1. Bi_3/TiC(100) (clean surface), unreacted with the surface: RPBE (remark: the same calculation in r2SCAN+rVV10 missed its lab check) heaped or upright minus flat-lying energy difference 0.98 eV
2. Fe_4 on the (101) surface of α-cristobalite SiO2 bearing 4.9 F atoms per nm², unreacted with the surface: rev-vdW-DF2 (remark: the same calculation in r2SCAN+rVV10 missed its lab check; rests on an intact structure that is metastable against reacting with the surface) heaped or upright minus flat-lying energy difference -1.19 eV
3. Mn6 cluster adsorbed on the bare WC(0001) surface with W termination, unreacted with the surface: r²SCAN+rVV10 (remark: this method missed its lab check; a larger cell may hold a lower, longer shape; the heaped form may be barely stable, or a saddle) heaped or upright minus flat-lying energy difference 1.05 eV
4. a 4-atom Nb cluster on monolayer MoTe2, unreacted with the surface: rev-vdW-DF2 (remark: the same calculation in r2SCAN+rVV10 missed its lab check) heaped or upright minus flat-lying energy difference -0.51 eV
5. In_6 on fully CH3-terminated Si(111) (one CH3 on each top Si atom), unreacted with the surface: rev-vdW-DF2 (remark: the same calculation in r2SCAN+rVV10 missed its lab check; may include a change of the surface itself) heaped or upright minus flat-lying energy difference -0.16 eV
6. W3 cluster adsorbed on the clean (-111) surface of monoclinic ZrO2, unreacted with the surface: GGA-PBEsol (remark: the same calculation in r2SCAN+rVV10 missed its lab check; rests on an intact structure that is metastable against reacting with the surface) heaped or upright minus flat-lying energy difference 0.55 eV
7. adsorbed tin cluster of 6 atoms on single-layer WS2, unreacted with the surface: r²SCAN+rVV10 (remark: this method missed its lab check; the flat form isn't level) heaped or upright minus flat-lying energy difference -1.09 eV
8. Sb_4 on O-terminated TiN(111), O filling every site of the next N layer, unreacted with the surface: GGA-PBEsol (remark: the same calculation in r2SCAN+rVV10 missed its lab check; an idealized termination; the flat form isn't level) heaped or upright minus flat-lying energy difference -0.87 eV